| Formula | Space group | Case | Method | Remark | Result |
|---|---|---|---|---|---|
| In2O3 in the amorphous phase | - | O atom (bonded to 4 In; 3.96 Å from the defect) at an O vacancy holding two H (charge +2; as one H on metal and a hydroxyl; the missing O was bonded to 3 In; nearest metals In at 2.2 Å, In at 2.3 Å, In at 2.4 Å, In at 3.2 Å and In at 3.2 Å) | HSE06 on r2SCAN geometries | such values missed their lab check; a learned potential made the glass | quadrupole coupling C_Q of ¹⁷O -1.69 MHz |
| the gas-phase protolysis Rh(C2H4)2(acac) + N2H4 → Rh(NH2NH)(C2H4)2 + Hacac | - | Hacac: acetylacetone (enol), acac: acetylacetonate | PBE0-D3(BJ)//ωB97X-D3(BJ) | the same calculation in ωB97M-V missed its lab check on transition metals' reaction enthalpies | reaction enthalpy at 298 K 81.1 kJ/mol |
| wurtzite-type Al0.86B0.14N(0001) layer contacted on both sides by grounded WSi2(110) electrodes | - | 8 cation planes thick, ordered alloy with zigzag chains of the rarer cation, tetragonal WSi2 strained to fit the film, single domain | HSE06 band edges on the r2SCAN+rVV10 line-up | this method missed its lab check; an interface reacted | electron barrier (interface that the polarization points away from) 3.18 eV; electron barrier (interface that the polarization points toward) 2.67 eV; hole barrier (interface that the polarization points away from) 2.66 eV; hole barrier (interface that the polarization points toward) 3.16 eV |
| near-interfacial V_O in an amorphous La2O3/SiO2 bilayer, both layers amorphous | - | a-La2O3 side, 1.8 Å from interface 1, site with 4 La nearest neighbors | HISS | one site in one model; the glass itself may hold the carrier; the defect moves or rebonds away from this site; not converged with the cell's size; a lower structure may be missing; the same calculation in HSE06 missed its lab check | transition level above valence band of amorphous La2O3 (+2/0) 4.88 eV |
| RuTi | Pm-3m | Li migration by the vacancy mechanism, on Ru's site, paired with a vacancy of Ru | RPBE on r2SCAN geometries | the same calculation in r2SCAN missed its lab check; an upper bound | activation energy of diffusion at a fixed vacancy concentration 3.85 eV |
| Pb2ZrTiO6 | R3m | Fe on Zr's site | r2SCAN with HSE06 band edges | less sure for a partly filled d or f shell; the host's gap is unsure; this method missed its lab check | transition level above valence band (+1/-1) 0.97 eV; transition level below conduction band (+1/-1) 2.91 eV; transition level above valence band (-1/-2) 2.67 eV; transition level below conduction band (-1/-2) 1.21 eV |
| hydroxylated α-cristobalite SiO2(101) (single silanols, 4.9 OH/nm²) | - | band of the skeletal bend at CH bonded to two C and Ru (mixed with the bend of CH bonded to two C and Ru; skeletal bend at Ru bonded to five C and two O; the higher in wavenumber of 2 such; one mode per cell) at the reacting site before the step O-Ru(C5H5)* + H2O → O-Ru(OH)* + CpH (earlier: RuCp2 binds at O-H and loses Cp as CpH), computational cell 1.6 nm² in area | PBEsol | not checked against measurements; rough, from few k-points | infrared intensity (per cell, summed over both in-plane directions) 14 km/mol |
| decomposition of adsorbed Ta(CH3O)5(NH3) to adsorbed Ta(CH3O)5(NH2) and adsorbed H on the nitrogen-terminated (10-11) face of ε-TaN | - | - | harmonic transition-state theory on RPBE//rev-vdW-DF2 | the barrier may be too low, as DFT didn't follow the whole path | log10 of the forward rate constant in s⁻¹ (200 °C) 2.2; log10 of the forward rate constant in s⁻¹ (300 °C) 4.0; log10 of the forward rate constant in s⁻¹ (400 °C) 5.3; log10 of the backward rate constant in s⁻¹ (300 °C, per site at unit coverages) 3.1 |
| regular As-As bond with added H near the interface of Al2O3 on As-terminated In0.5Ga0.5As(001) | - | 1.2 Å into In0.5Ga0.5As from its As-terminated (001) underside, which forms interface 2 with Al2O3 | TASK | one site in one model; shallow levels aren't counted; the passivant doesn't stay bonded at the defect; includes a wider rearrangement of the stack | stable charge with the Fermi level at the VBM of In0.5Ga0.5As 1 e; stable charge with the Fermi level at the CBM of In0.5Ga0.5As -1 e |
| regular network Zn-O bond near the interface of a-In3GaZn2O8 with an a-Al2O3 overlayer | - | 0.6 Å into the amorphous In3GaZn2O8 from interface 2, total charge 0, reaction: Zn-O + H2 → Zn-H + H-O | HSE06 | one path at one site in one model; may include a change elsewhere in the stack; the top is that of the reactants' approach, before the bond breaks; not checked against measurements | energy of the transition state relative to the neutral site alone and H2 in the gas 1.87 eV |
| H3O⁺-mediated Ta–O bond hydrolysis in TaO(OH)2–OTaO(OH)2 (Ta2O5 cluster model) in aqueous solution | - | 2 additional explicit water molecules, 1 M etchant, hydrolysis | r2SCAN-D4/SMD//B3LYP-D4 | this method missed its lab check; no saddle was found, so a constrained structure stands in for it; includes the metal's uptake of water; the metal may hold too few waters; forms with a further bridge, which can be much lower, were left out | Gibbs energy of the transition state relative to the separated reactants (Ta-O breaks, 25 °C) -25.6 kJ/mol |
| Mo(110)/a-Al2O3/Mo(110) stack with 6.2 extra O atoms per nm² | - | Y on Al's site (2.4 Å into the amorphous Al2O3 from the electrode's outer plane; nearest its centre are Y at 0.0 Å, O at 2.1 Å and O at 2.1 Å) in a stack | PBEsol on r2SCAN geometries | atoms' shifts narrowly missed their lab check; one small model of the interface; the stack has a lower, rebuilt form | initial-state Al 2p binding-energy shift caused by the defect (one atom 3.0 Å from the defect's centre) -0.18 eV; initial-state Al 2p binding-energy shift caused by the defect (one atom 3.2 Å from the defect's centre) -0.28 eV; initial-state Mo 3d binding-energy shift caused by the defect (one atom 3.2 Å from the defect's centre) -0.08 eV; initial-state O 1s binding-energy shift caused by the defect (one atom 3.2 Å from the defect's centre) 0.08 eV; initial-state Mo 3d binding-energy shift caused by the defect (one atom 3.3 Å from the defect's centre) 0.05 eV; initial-state O 1s binding-energy shift caused by the defect (one atom 3.3 Å from the defect's centre) -0.01 eV |